{"formula": "surface-chlorinated monoclinic HfO2(-111) (Cl coverage: 9.2 atoms/nm²)", "case": "reaction Hf(hfac)* + 3 Cl* → Hf vacancy + HfCl3(hfac)(g) at a top Hf atom (originally bonded to 4 O and 3 Cl), 1.31 nm^2 surface supercell", "xc": "r²SCAN+rVV10", "remark": "not checked against measurements; includes the strain of a crowded layer; may include a rearrangement of the surface", "E_des of the etch product [eV]": 2.12}
{"formula": "fluorinated rutile SnO2(110) surface with F coverage of 9.3 nm⁻²", "case": "reaction Sn(CH3)2* + 2 F* → Sn vacancy + SnF2(CH3)2(g) at a top Sn atom (originally bonded to 5 O and 1 F), 1.29 nm^2 surface supercell", "xc": "rev-vdW-DF2//r²SCAN+rVV10", "remark": "not checked against measurements; a state may be metastable; sensitive to the slab's thickness", "E_des of the etch product [eV]": 2.38}
{"formula": "(101) facet of anatase TiO2, fluorinated with 10.3 F per nm²", "case": "reaction Ti(acac)3* + F* → Ti vacancy + TiF(acac)3(g) at a top Ti atom (originally bonded to 4 O and 2 F), 1.16 nm^2 surface supercell", "xc": "RPBE//r²SCAN+rVV10", "remark": "not checked against measurements; a state may be metastable; crowded by its periodic images", "E_des of the etch product [eV]": -0.80}
{"formula": "fluorinated β-Ga2O3(010), with 11.6 F per nm²", "case": "reaction Ga(OCH3)2* + F* → Ga vacancy + GaF(OCH3)2(g) at a top Ga atom (originally bonded to 3 F and 2 O), 1.37 nm² cell", "xc": "ωB97M-V//r²SCAN+rVV10", "remark": "not checked against measurements; the surface is metastable, as it has a lower form", "E_des of the etch product [eV]": 5.70}
{"formula": "α-AlF3(01-12) with one added AlF3 unit", "case": "reaction Al(PMe3)2* + 3 F* → AlF3(PMe3)2(g) at the added Al atom (originally bonded to 5 F), 1.92 nm² cell", "xc": "r²SCAN+rVV10", "remark": "not checked against measurements; a state may be metastable", "E_des of the etch product [eV]": 3.63}
{"formula": "(100)-oriented LiF surface", "case": "reaction Li(py)* + F* → Li vacancy + LiF(py)(g) (py = pyridine) at a top Li atom (originally bonded to 5 F), 1.18 nm^2 surface supercell", "xc": "HSE06-D3(BJ)//r²SCAN+rVV10", "remark": "not checked against measurements", "E_des of the etch product [eV]": 3.86}
{"formula": "fluorinated wurtzite ZnO(10-10), with 11.9 F per nm²", "case": "reaction Zn(NMe3)* + 2 F* → Zn vacancy + ZnF2(NMe3)(g) at a top Zn atom (originally bonded to 4 F and 1 O), 1.34 nm² cell", "xc": "rev-vdW-DF2//r²SCAN+rVV10", "remark": "not checked against measurements; a state may be metastable; the surface is metastable, as it has a lower form", "E_des of the etch product [eV]": 2.34}
{"formula": "(10-14)-oriented NiCl2 surface", "case": "reaction Ni(N2H4)* + 2 Cl* → Ni vacancy + NiCl2(N2H4)(g) at a top Ni atom (originally bonded to 5 Cl), 1.44 nm^2 surface supercell", "xc": "ωB97M-V//r²SCAN+rVV10", "remark": "not checked against measurements", "E_des of the etch product [eV]": 3.50}
{"formula": "CaF2(111)", "case": "reaction Ca(hfac)2* → Ca vacancy + Ca(hfac)2(g) at a top Ca atom (originally bonded to 7 F), 1.52 nm² cell", "xc": "rev-vdW-DF2//r²SCAN+rVV10", "remark": "not checked against measurements", "E_des of the etch product [eV]": 4.13}
{"formula": "adsorbate-free α-Al2O3(0001)", "case": "reaction Al(hfac)3* + 3 H* (on O) → Al vacancy holding 3 H + Al(hfac)3(g) at a top Al atom (originally bonded to 3 O), 1.37 nm^2 surface supercell", "xc": "ωB97M-V//r²SCAN+rVV10", "remark": "not checked against measurements; a state may be metastable; crowded by its periodic images", "E_des of the etch product [eV]": 4.83}
{"formula": "ZrF4(-111) in the β phase", "case": "reaction Zr(hfac)3* + F* → Zr vacancy + ZrF(hfac)3(g) at a top Zr atom (originally bonded to 6 F), 1.80 nm^2 surface supercell", "xc": "ωB97M-V//r²SCAN+rVV10", "remark": "not checked against measurements; a state may be metastable", "E_des of the etch product [eV]": 2.32}
{"formula": "(010)-oriented YF3 surface", "case": "reaction Y(CH3)3* → Y vacancy + Y(CH3)3(g) at a top Y atom (originally bonded to 8 F), 1.66 nm^2 surface supercell", "xc": "ωB97M-V//r²SCAN+rVV10", "remark": "not checked against measurements", "E_des of the etch product [eV]": 5.17}